Calculated properties

| Crystal | System | Method | Remark | Result |
|---|---|---|---|---|
| hydroxyl-terminated wurtzite ZnO(0001) with bridging OH at a surface density of 5.6 nm⁻² | surface Zn atom (bonded to 3 O, and to Cl of the adsorbate; 1.3 Å below the adsorbate-free surface's top heavy atom) beside reacted SiHCl3 (split into Cl2HSi (on O) and Cl (on Zn)), coverage 0.92 per nm² | r2SCAN ΔSCF on r2SCAN+rVV10 geometries | its lab check passed, but had no case like this; the slab has an unscreened polarization field; the slab's own field lowers the top's lines by roughly 0.2 eV against the substrate's; its calibration, in a metal, may not carry over; other products may be lower | Zn 2p3/2 binding energy (referenced to the vacuum level of the adsorbate-free surface, calibrated to one measured line) 1024.12 eV |
| clean Mo(110) | Zn atom (bonded to 2 C, and to 4 Mo of the surface) of intact adsorbed ZnMe2, coverage 0.89 per nm² | RPBE ΔSCF on r2SCAN+rVV10 geometries | its lab check passed, but had no case like this; its calibration, in a metal, may not carry over; at best metastable, as a reacted form is lower | Zn 2p3/2 binding energy (referenced to the Fermi level, calibrated to one measured line) 1021.24 eV |
| hydroxylated rutile SnO₂(110) with surface densities of 4.7 terminal and 4.7 bridging OH per nm² | Zn atom (in C2H5Zn; bonded to C, and to 2 O of the surface) of the adsorbed product of the step O-H* + ZnEt2 → O-ZnEt* + C2H6, coverage 0.78 per nm² | HSE06 ΔSCF on r2SCAN+rVV10 geometries | its lab check passed, but had no case like this; its calibration, in a metal, may not carry over; the product may have lower forms | Zn 2p3/2 binding energy (referenced to the vacuum level of the adsorbate-free surface, calibrated to one measured line) 1027.29 eV |